First-principles data

r2SCAN+rVV10 run on F-43m AlAs(110) on Fm-3m CeO2(110) finished: work of separation = 1.89 J/m², shortest distance across = 1.77 Å, interface dipole = 2.11 eV
r2SCAN+rVV10 run on monoclinic HgCdO2(11-1) on a cubic ScF3(110) substrate finished: work of separation = 0.77 J/m², shortest distance across = 2.04 Å, interface dipole = -2.40 eV
r2SCAN+rVV10 run on cubic Ni3Ge(110) on a hexagonal Pd2Si(10-10) substrate finished: work of separation = 4.11 J/m², shortest distance across = 2.26 Å, contact potential = -0.14 eV
r2SCAN+rVV10 run on tetragonal PdS(100) on an orthorhombic Ag2GeS3(110) substrate finished: work of separation = 0.85 J/m², shortest distance across = 2.11 Å, interface dipole = 0.10 eV
r2SCAN+rVV10 run on R-3m Ba3V2O8(0001) on P63/mmc InGaO3(0001) finished: work of separation = 0.25 J/m², shortest distance across = 2.97 Å, interface dipole = 0.41 eV
r2SCAN+rVV10 run on cubic TbHg(110) on a cubic HfRu(110) substrate finished: work of separation = 3.03 J/m², shortest distance across = 2.94 Å, contact potential = -0.75 eV
r2SCAN+rVV10 run on W(110) in contact with Ti-terminated aluminium diboride-structured TiB2(0001) finished: work of separation = 6.14 J/m², work of adhesion (at most twice the metal's surface energy) = 6.14 J/m², contact angle = 55 degrees, spacing = 2.32 Å
r2SCAN+rVV10 run on hexagonal ZnO(10-10) on a perovskite GdScO3(110) substrate finished: work of separation = 1.52 J/m², shortest distance across = 1.98 Å, interface dipole = 0.66 eV
r2SCAN+rVV10 run on F-43m ZnTe(110) on Pnma YAlO3(001) finished: work of separation = 0.69 J/m², shortest distance across = 1.96 Å, interface dipole = 0.46 eV
r2SCAN+rVV10 run on cubic ZrRu(110) on a columbite CaNb2O6(100) substrate (remark: this method failed a lab check: work of separation) finished: work of separation = 0.99 J/m²
r2SCAN+rVV10 run on tetragonal CaMoO4(001) on a trigonal Ge2Sb2Te5(0001) substrate finished: work of separation = 0.28 J/m², shortest distance across = 3.21 Å, interface dipole = 0.24 eV
r2SCAN+rVV10 run on cubic MgPd(110) on a cubic TiN(100) substrate finished: work of separation = 1.54 J/m², shortest distance across = 2.37 Å, contact potential = 1.40 eV
r2SCAN+rVV10 run on Rh(001) in contact with cubic perovskite-structured KTaO3(110) (remark: this method failed a lab check: a work of adhesion's change between two substrates) finished: work of separation = 1.36 J/m², work of adhesion (at most twice the metal's surface energy) = 1.36 J/m², contact angle = 124 degrees
r2SCAN+rVV10 run on Os(0001) on B-ended HfB2(0001) (aluminium diboride structure) finished: work of separation = 5.25 J/m², work of adhesion (at most twice the metal's surface energy) = 5.25 J/m², contact angle = 64 degrees, spacing = 1.92 Å
r2SCAN+rVV10 run on Pm-3m YPd3(100) on I4/mmm TaNi2(112) finished: work of separation = 4.37 J/m², shortest distance across = 2.49 Å, contact potential = 1.37 eV
r2SCAN+rVV10 run on two-layer ReAg2Cl6 slab finished: work of separation = 0.24 J/m², shear stiffness = 18.6 GPa/nm, gap between the layers' outermost nuclei = 2.780 Å
r2SCAN+rVV10 run on CsCl-type ThTe(110) on a tetragonal WSi2(001) substrate finished: work of separation = 2.66 J/m², shortest distance across = 2.90 Å, contact potential = -1.98 eV
r2SCAN+rVV10 run on R-3m Sb(0001) on P4/mmm PdHg(110) finished: work of separation = 1.13 J/m², shortest distance across = 2.67 Å, contact potential = -0.21 eV
r2SCAN+rVV10 run on Na(110) in contact with anti-anatase-structured Mo2N(100) (remark: this method failed its lab check) finished: work of separation = 1.11 J/m², work of adhesion (at most twice the metal's surface energy) = 0.53 J/m², contact angle = 0 degrees
r2SCAN+rVV10 run on cubic MgAg(110) on an orthorhombic AlInN2(100) [wurtzite (11-20)] substrate (remark: this method failed a lab check: work of separation) finished: work of separation = 2.35 J/m²
r2SCAN+rVV10 run on hexagonal Zn(0001) on a hexagonal WC(10-11) substrate finished: work of separation = 2.69 J/m², shortest distance across = 2.17 Å, contact potential = 0.02 eV
r2SCAN+rVV10 run on α-Ge3N4(10-10) on a tetragonal NdOBr(001) substrate finished: work of separation = 0.32 J/m², shortest distance across = 2.71 Å, interface dipole = 1.01 eV
r2SCAN+rVV10 run on oP10-CrB4(101) on an orthorhombic BaI2(100) substrate (remark: this method failed a lab check: work of separation) finished: work of separation = 0.53 J/m²
r2SCAN+rVV10 run on rhombohedral RbDyS2(0001) on a PbFCl-type LaSF(001) substrate finished: work of separation = 0.30 J/m², shortest distance across = 3.63 Å, interface dipole = -2.87 eV